We ran DFT (r2SCAN) on Y5B2 (space group #25) (remark: the magnetic order is undecided) and found that its site magnetic moment (max.) is 0.40 Bohr magnetons, its saturation magnetisation μ_0M_s is 0.09 T, its spin polarization ratio at the Fermi energy (absolute value) is 4 % and its magnetic energy difference ΔE = E_other − EFM (lowest-energy other order) is 3 meV per magnetic atom.

When Ruddlesden–Popper Sr3Fe2O5F2 is calculated with hybrid DFT (HSE06), the site magnetic moment (max.) is 3.82 Bohr magnetons, the saturation magnetisation μ_0M_s is 0.00 T and the magnetic energy difference ΔE = E_other − EFM (lowest-energy other order) is -290 meV per magnetic atom.

We ran DFT (r2SCAN) on GdNi2O4 (space group #227) and found that its site magnetic moment (max.) is 6.81 Bohr magnetons, its saturation magnetisation μ_0M_s is 1.43 T, its spin polarization ratio at the Fermi energy (absolute value) is 100 % and its magnetic energy difference ΔE = E_other − EFM (lowest-energy other order) is 10 meV per magnetic atom.

When SrTi3Ag5 (space group #139) is calculated with DFT (r2SCAN) (remark: the magnetic order is undecided), the site magnetic moment (max.) is 0.44 Bohr magnetons, the saturation magnetisation μ_0M_s is 0.00 T, the spin polarization ratio at the Fermi energy (absolute value) is 0.00 % and the magnetic energy difference ΔE = E_other − EFM (lowest-energy other order) is -1 meV per magnetic atom.

When Ti3Ru2Ir3Si2O20 (space group #35) is calculated with r²SCAN+U (remark: the magnetic order is undecided), the site magnetic moment (max.) is 0.38 Bohr magnetons, the saturation magnetisation μ_0M_s is 0.05 T and the spin polarization ratio at the Fermi energy (absolute value) is 29 %.

We ran DFT (r2SCAN) on NdCoGe (space group P4/nmm) (remark: 4f moments left out) and found that its site magnetic moment (max.) is 1.50 Bohr magnetons, its saturation magnetisation μ_0M_s is 0.00 T, its spin polarization ratio at the Fermi energy (absolute value) is 0.00 % and its magnetic energy difference ΔE = E_other − EFM (lowest-energy other order) is -32 meV per magnetic atom.

When FeCoB (space group #69) is calculated with DFT (r2SCAN), the site magnetic moment (max.) is 2.40 Bohr magnetons, the spin polarization ratio at the Fermi energy (absolute value) is 59 % and the magnetic energy difference ΔE = E_other − EFM (lowest-energy other order) is 102 meV per magnetic atom.

We ran DFT (PBEsol) on ThFeC (space group #131) and found that its site magnetic moment (max.) is 1.22 Bohr magnetons, its saturation magnetisation μ_0M_s is 0.00 T, its spin polarization ratio at the Fermi energy (absolute value) is 0.00 % and its magnetic energy difference ΔE = E_other − EFM (lowest-energy other order) is -27 meV per magnetic atom.

We ran r²SCAN+rVV10 on MoOBr2 (space group #71) and found that its site magnetic moment (max.) is 0.93 Bohr magnetons, its saturation magnetisation μ_0M_s is 0.00 T, its spin polarization ratio at the Fermi energy (absolute value) is 0.00 % and its magnetic energy difference ΔE = E_other − EFM (lowest-energy other order) is -52 meV per magnetic atom.

When Co2RuSb4 (space group C2/m) is calculated with r²SCAN+rVV10, the site magnetic moment (max.) is 0.79 Bohr magnetons, the saturation magnetisation μ_0M_s is 0.00 T, the spin polarization ratio at the Fermi energy (absolute value) is 0.00 % and the magnetic energy difference ΔE = E_other − EFM (lowest-energy other order) is -17 meV per magnetic atom.

We ran DFT (r2SCAN) on KCo3Ru4O12 (space group #2) (remark: the magnetic order is undecided) and found that its site magnetic moment (max.) is 2.51 Bohr magnetons, its saturation magnetisation μ_0M_s is 0.20 T, its spin polarization ratio at the Fermi energy (absolute value) is 100 % and its magnetic energy difference ΔE = E_other − EFM (lowest-energy other order) is -16 meV per magnetic atom.

When VP2O6 (space group #15) is calculated with r²SCAN+U, the site magnetic moment (max.) is 2.25 Bohr magnetons, the saturation magnetisation μ_0M_s is 0.00 T and the magnetic energy difference ΔE = E_other − EFM (lowest-energy other order) is -28 meV per magnetic atom.

We ran DFT (r2SCAN) on WNF (space group #147) (remark: the magnetic order is undecided) and found that its site magnetic moment (max.) is 0.33 Bohr magnetons, its saturation magnetisation μ_0M_s is 0.01 T, its spin polarization ratio at the Fermi energy (absolute value) is 44 % and its magnetic energy difference ΔE = E_other − EFM (lowest-energy other order) is 0.0 meV per magnetic atom.

When BiNi2AlO6 (space group R3) is calculated with r²SCAN+U+rVV10, the site magnetic moment (max.) is 1.70 Bohr magnetons, the saturation magnetisation μ_0M_s is 0.00 T and the magnetic energy difference ΔE = E_other − EFM (lowest-energy other order) is -2 meV per magnetic atom.

We ran hybrid DFT (HSE06) on Bi6IrO12 (space group #148) (remark: the magnetic order is undecided) and found that its site magnetic moment (max.) is 1.14 Bohr magnetons, its saturation magnetisation μ_0M_s is 0.00 T and its magnetic energy difference ΔE = E_other − EFM (lowest-energy other order) is -29 meV per magnetic atom.

We ran DFT (r2SCAN) on ZrCo4Cd (space group #216) and found that its site magnetic moment (max.) is 1.76 Bohr magnetons, its saturation magnetisation μ_0M_s is 0.83 T, its spin polarization ratio at the Fermi energy (absolute value) is 67 % and its magnetic energy difference ΔE = E_other − EFM (lowest-energy other order) is 44.7 meV per magnetic atom.

We ran DFT (r2SCAN) on La3Hf4N3 (space group #147) (remark: the magnetic order is undecided) and found that its site magnetic moment (max.) is 0.24 Bohr magnetons, its saturation magnetisation μ_0M_s is 0.01 T, its spin polarization ratio at the Fermi energy (absolute value) is 7 % and its magnetic energy difference ΔE = E_other − EFM (lowest-energy other order) is 0.0 meV per magnetic atom.

When CaMnBeP2 (space group #11) is calculated with DFT (r2SCAN), the site magnetic moment (max.) is 3.74 Bohr magnetons, the saturation magnetisation μ_0M_s is 0.00 T and the magnetic energy difference ΔE = E_other − EFM (lowest-energy other order) is -343 meV per magnetic atom.

We ran DFT (r2SCAN) on V3O7 (space group #15) (remark: the magnetic order is undecided) and found that its site magnetic moment (max.) is 0.39 Bohr magnetons, its saturation magnetisation μ_0M_s is 0.10 T and its magnetic energy difference ΔE = E_other − EFM (lowest-energy other order) is 0.0 meV per magnetic atom.

We ran r²SCAN+rVV10 on NiSc2Se5 (space group #8) (remark: the magnetic order is undecided) and found that its site magnetic moment (max.) is 0.79 Bohr magnetons, its saturation magnetisation μ_0M_s is 0.02 T, its spin polarization ratio at the Fermi energy (absolute value) is 42 % and its magnetic energy difference ΔE = E_other − EFM (lowest-energy other order) is 0.0 meV per magnetic atom.

We ran DFT (r2SCAN) on MnFe5B3 (space group #2) and found that its site magnetic moment (max.) is 2.57 Bohr magnetons, its saturation magnetisation μ_0M_s is 1.99 T, its spin polarization ratio at the Fermi energy (absolute value) is 26 % and its magnetic energy difference ΔE = E_other − EFM (lowest-energy other order) is 16 meV per magnetic atom.

We ran r²SCAN+U on NiSc2O5 (space group P-1) (remark: the magnetic order is undecided) and found that its site magnetic moment (max.) is 0.77 Bohr magnetons, its saturation magnetisation μ_0M_s is 0.00 T, its spin polarization ratio at the Fermi energy (absolute value) is 77 % and its magnetic energy difference ΔE = E_other − EFM (lowest-energy other order) is 0.0 meV per magnetic atom.

When MnV11N6 (space group Cm) is calculated with DFT (r2SCAN) (remark: the magnetic order is undecided), the site magnetic moment (max.) is 2.66 Bohr magnetons, the saturation magnetisation μ_0M_s is 0.14 T, the spin polarization ratio at the Fermi energy (absolute value) is 11 % and the magnetic energy difference ΔE = E_other − EFM (lowest-energy other order) is -1 meV per magnetic atom.

We ran r²SCAN+rVV10 on Ba2MoN2 (space group #148) and found that its site magnetic moment (max.) is 0.02 Bohr magnetons, its saturation magnetisation μ_0M_s is 0.00 T and its spin polarization ratio at the Fermi energy (absolute value) is 0.00 %.

When CoThCl6 (space group P21/c) is calculated with r²SCAN+U+rVV10, the site magnetic moment (max.) is 2.59 Bohr magnetons, the saturation magnetisation μ_0M_s is 0.00 T and the magnetic energy difference ΔE = E_other − EFM (lowest-energy other order) is -10 meV per magnetic atom.

We ran r²SCAN+U on MnTiIrO6 (space group #31) and found that its site magnetic moment (max.) is 3.07 Bohr magnetons, its saturation magnetisation μ_0M_s is 0.25 T and its magnetic energy difference ΔE = E_other − EFM (lowest-energy other order) is 6 meV per magnetic atom.

When Hf3Ti2Co2Pd13 (space group C2/m) is calculated with DFT (r2SCAN) (remark: the magnetic order is undecided), the site magnetic moment (max.) is 1.66 Bohr magnetons, the saturation magnetisation μ_0M_s is 0.00 T, the spin polarization ratio at the Fermi energy (absolute value) is 0.00 % and the magnetic energy difference ΔE = E_other − EFM (lowest-energy other order) is -2 meV per magnetic atom.

We ran r²SCAN+U on Cu5O4 (space group #127) and found that its site magnetic moment (max.) is 0.63 Bohr magnetons, its saturation magnetisation μ_0M_s is 0.00 T and its magnetic energy difference ΔE = E_other − EFM (lowest-energy other order) is -35 meV per magnetic atom.

When LaYIrO5 (space group #12) is calculated with DFT (r2SCAN), the site magnetic moment (max.) is 0.97 Bohr magnetons, the saturation magnetisation μ_0M_s is 0.00 T and the magnetic energy difference ΔE = E_other − EFM (lowest-energy other order) is -64 meV per magnetic atom.

When TiTcO4 (space group #14) is calculated with r²SCAN+U, the site magnetic moment (max.) is 1.59 Bohr magnetons, the saturation magnetisation μ_0M_s is 0.00 T and the magnetic energy difference ΔE = E_other − EFM (lowest-energy other order) is -114 meV per magnetic atom.

When CoHfS3 (space group #11) is calculated with r²SCAN+rVV10, the site magnetic moment (max.) is 2.18 Bohr magnetons, the saturation magnetisation μ_0M_s is 0.00 T and the magnetic energy difference ΔE = E_other − EFM (lowest-energy other order) is -131 meV per magnetic atom.

When CsCr3Se4 (space group #191) is calculated with DFT (r2SCAN) (remark: the magnetic order is undecided), the site magnetic moment (max.) is 3.16 Bohr magnetons, the saturation magnetisation μ_0M_s is 0.00 T, the spin polarization ratio at the Fermi energy (absolute value) is 0.00 % and the magnetic energy difference ΔE = E_other − EFM (lowest-energy other order) is -87 meV per magnetic atom.